DFT results

crystal, symmetry, case, functional, remark, result
Ti3In2, -, "(10-11) film, about 8 Å thick ({411} on the underlying cubic axes)", MGGAC, -, calculated band gap 0.0 eV
SrPdNiZn, R3m, "neutral Zn-on-Pd antisite, 32-atom cell, from the pure elements", r2SCAN+rVV10, -, formation energy 0.5 eV
Mn3Co, I4/mmm, -, DFT (r2SCAN), doubtful, density of states within about 0.2 eV of the Fermi level 0.807 states/eV per atom; spin polarisation near the Fermi level -9.01 %; largest spin moment on one atom 2.851 μB
HfIrAl5, P4/mmm, "neutral Ir-on-Al antisite (11-fold site), 56-atom cell", r2SCAN+rVV10, -, density of states within about 0.4 eV of the Fermi level 0.293 states/eV per atom
LaBi3, I4/mmm, "(100) facet, 11.8 Å thick film", DFT-LDA, -, work function 4.1 eV
Pd6Ga8Al, R-3, -, DFT (PBEsol), -, elastic constant C33 234.1 GPa; elastic constant C44 34.06 GPa; Poisson's ratio (Hill average) 0.347; longitudinal speed of sound in a polycrystal 4.610 km/s; transverse speed of sound in a polycrystal 2.231 km/s; elastic Debye temperature 296.4 K
ScCoAl5, P4/mmm, "neutral Vac_Al center (12-fold site), cell size N_atoms = 28", rev-vdW-DF2, -, density of states within about 0.4 eV of the Fermi level 0.389 states/eV per atom
HfTiIr2Co2Zn2, P-4m2, -, r2SCAN+SOC, "doubtful: the average over energy may be far from the value at the Fermi level itself, and can even change the other way", density of states within about 0.4 eV of the Fermi level 0.317 states/eV per atom
Ti2FeIr, Fm-3m, "(110) facet, 4.3 Å thick film", rMS-RPBEl, doubtful, work function 4.2 eV
wolframite-type InTaO4, -, "Mo_Ta center, 1 in every 4 substituted", DD-r2SCANH, -, calculated gap between filled and empty levels 2.577 eV; net spin moment of the cell 1 μB; largest spin moment on one atom 0.836 μB
2H-BaNiO3, -, "Fe_Ni center, 1 in every 6 substituted", DFT (r2SCAN), -, lattice constant a 5.654 Å; lattice constant c 4.777 Å; mean distance from the doped site to its 6 nearest neighbours 1.869 Å; change in volume per atom 0.124 %
trigonal Na3InCl6, P-31c, "(0001) surface, 12.4 Å film", SevenNet-l3i5 (machine-learned potential), -, surface energy 0.1 J/m2